Computed values

- amorphous In-Ga-Zn oxide (In:Ga:Zn = 2:1:2), interstitial H (charge 0; as H on metal; nearest metals Zn at 1.7 Å, Ga at 2.0 Å, In at 2.9 Å, In at 3.0 Å and Ga at 3.2 Å): r2SCAN (remark: not checked against measurements; a learned potential made the glass; the structure isn't a minimum in HSE06; this form is never the stable one in HSE06) standard deviation of the whole ESR pattern from In, Ga and H hyperfine splittings 15.7 mT, standard deviation of the whole ESR pattern from In, Ga and H hyperfine splittings (without the nucleus that adds most) 7.6 mT, participation ratio of the spin (as a share of a cell of about 160 atoms) 0.044
- amorphous In-Ga-Zn oxide (In:Ga:Zn = 3:1:2), Zn atom (bonded to 4 O; 2.90 Å from the defect) at an O vacancy holding one H (charge +1; as H on metal; the missing O was bonded to 1 In, 1 Ga and 2 Zn; nearest metals Ga at 1.7 Å, In at 2.2 Å, Zn at 2.9 Å, Zn at 3.0 Å and Zn at 3.0 Å): r2SCAN (remark: such values missed their lab check; a learned potential made the glass; includes a lasting rearrangement of the glass) quadrupole coupling C_Q of ⁶⁷Zn 14.7 MHz, field-gradient asymmetry η 0.74
- single tantalum atom on the (110) face of tungsten: r2SCAN+rVV10 distance to the nearest W atom (at its lowest site) 2.52 Å, height above the clean surface's outermost atom (at its lowest site) 1.92 Å, Bader charge (at its lowest site) 0.30 e, magnitude of its Hirshfeld spin moment (at its lowest site) 0.00 μB
- m-hafnium(IV) oxide, Hg-on-Hf substitution, net spin moment: 0 μB for charge +2, 1 μB for charge +1: HISS (remark: the host also self-traps holes; such values missed their lab check) vertical emission energy if radiative (hole capture at charge +1) 0.10 eV, vertical photoionization energy (hole release from charge +2) 2.69 eV
- amorphous In-Ga-Zn oxide (In:Ga:Zn = 2:1:1), H atom (neighbours Ga at 1.90 Å (which has 4 O), In at 2.01 Å (6 O); nearest O at 2.42 and 2.50 Å) at interstitial H (charge -1; as H on metal; nearest metals Ga at 1.9 Å, In at 2.0 Å, Zn at 2.5 Å, In at 3.0 Å and In at 3.1 Å): LAK on r2SCAN geometries (remark: such values missed their lab check, which had only other elements; a learned potential made the glass; usually not the lowest form at this charge) quadrupole coupling C_Q of ²H 0.032 MHz, field-gradient asymmetry η 0.69
- amorphous SiO2 with 4.1 OH per nm², etch step (*O)2SiF2 + H2O(g) → (*O)SiF2(OH) + *OH (H2O breaking the Si-O back bond; once the site has reacted with 1 HF), at a site where one Si atom starts bonded to F at 1.57, F at 1.57, O at 1.61, O at 1.61 Å, 1.45 nm² cell: transition-state theory on ωB97M-V//r2SCAN+rVV10 (remark: r2SCAN+rVV10 missed its lab check on barriers; a higher saddle may lie on the way; one patch of a glass that a learned potential made; one site of one small amorphous model; the surface is metastable, as it has a lower form) log10 of the rate of crossing the barrier in s⁻¹ (from the gas at 1 Torr, per free site, 250 °C) -6.8, log10 of the rate of crossing the barrier in s⁻¹ (from the gas at 1 Torr, per free site, 600 °C) -3.2, log10 of the rate constant of crossing the barrier in s⁻¹ (from the adsorbed state, 25 °C) -13.5, log10 of the rate constant of crossing the barrier in s⁻¹ (from the adsorbed state, 250 °C) -2.4, log10 of the rate constant of crossing the barrier in s⁻¹ (from the adsorbed state, 600 °C) 3.6
- V_O at the 180° (010) DW in polar o-phase Hf$_{0.5}$Zr$_{0.5}$O$_{2}$ (Pca2_1), with the tetragonal pattern kept and the polar layers in register, cations ordered in planes that alternate along c, at +1% biaxial strain across the polar axis, charge 0, defect at (0.25, 0.75, 0.25) of the non-polar parent's cell, 3-fold O site, one defect per 53 Å² of wall: HSE06 on r2SCAN+rVV10 geometries (remark: not checked against measurements) binding energy to the wall (positive if they attract) 0.094 eV, size of its energy difference between the two domains 0.002 eV
- gas-phase dissociative ionization e⁻ + Si(OH)2(OMe)2 → Si(OH)(OMe)2⁺ + OH + 2 e⁻: ωB97M-V//ωB97X-D3(BJ) (remark: not checked against measurements) thermochemical threshold energy at 0 K 12.07 eV
- RhCl(CO)$_{2}$ adsorbed on Rh(111) with an H precoverage of 6.0 nm⁻², surface cell area 1.01 nm²: rev-vdW-DF2 shortest bond from adsorbate Rh to surface Rh 2.54 Å, shortest bond from adsorbate C to surface Rh 1.95 Å, shortest bond from adsorbate Cl to surface Rh 2.44 Å, longest Rh-C bond length within the adsorbate 2.01 Å, C-O bond length within the adsorbate 1.18 Å, Rh-Cl bond length within the adsorbate 2.43 Å
- SiBr$_{2}$I$_{2}$ on Si-terminated C54-TiSi$_{2}$(111): detailed balance with unit sticking on optB88-vdW//rev-vdW-DF2 (remark: the same calculation in rev-vdW-DF2 missed its lab check on binding energies) log10 of the desorption rate constant in s⁻¹ (200 °C) 10.0, log10 of the desorption rate constant in s⁻¹ (300 °C) 11.2, log10 of the desorption rate constant in s⁻¹ (400 °C) 12.1
- aqueous-phase oxidation of Ge(SiH$_{3}$)(OH)$_{2}$-SiH$_{3}$ (a cluster representing SiGe) at the Ge-Si bond by the HO$_{2}$⁻ ion, multi-step oxidation in 1 M etchant, no added explicit water molecules: ωB97M-V/SMD//B3LYP-D4 (remark: this method missed its lab check; with so few waters the separated reactants lie too high, so the etchant seems too reactive) electronic energy of the reactant complex relative to the separated reactants -46.4 kJ/mol, electronic energy of the first transition state relative to the separated reactants (Si-O forms) -47.6 kJ/mol, electronic energy of the first intermediate relative to the separated reactants (with the bond whole) -84.5 kJ/mol, electronic energy of the second intermediate relative to the separated reactants (with the bond broken and nothing in its place) -96.5 kJ/mol, electronic energy of the third transition state relative to the separated reactants (Ge-O forms and O-O breaks) -48.5 kJ/mol, electronic energy of the product complex relative to the separated reactants -538.8 kJ/mol
- monoclinic indium gallium zinc oxide (InGaZnO$_{4}$) (P2/m), Ga-on-In antisite, Ga and Zn ordered in rows, charge 0, on the In site with 6 O at 2.17 to 2.23 Å, atom: Ga with 6 O at 2.01 to 2.12 Å, part of the defect: r2SCAN Bader charge of Ga (ground state) 1.95 e, change in the Bader charge of Ga (from the perfect crystal) 0.02 e